Simulation summary

V impurity at the Sigma 11 (113) symmetric tilt boundary about [1-10] in fcc Rh (one solute atom per 0.84 nm²) was studied in r²SCAN (remark: not checked against measurements), where its FS segregation energy with the solute in its most stable site on either fracture surface, substitutional site in bulk Rh as zero (negative = bound) equals -0.12 eV.